First-principles data

* hcp Cu [P63/mmc], +2% uniaxial strain along [11-20]: GGA-PBE (remark: without LO-TO splitting) highest Γ-point phonon frequency 239 1/cm
* Ba$_2$TiSnO$_6$ [Amm2], +1.6% [100] uniaxial strain: GGA-PBEsol (remark: without LO-TO splitting) highest Γ-point phonon frequency 674 1/cm
* CsTlTiCl6 [P3m1]: PET-MAD-S 1.6 (machine-learned potential) (remark: without LO-TO splitting) highest Γ-point phonon frequency 322 1/cm
* tin diselenide (SnSe$_2$) [I$\bar{4}$2d]: MACE-MPA-0 (machine-learned potential) (remark: doubtful: it relaxed to a cell whose proportions differ from the given one's by over 8%; without LO-TO splitting) highest Γ-point phonon frequency 209 1/cm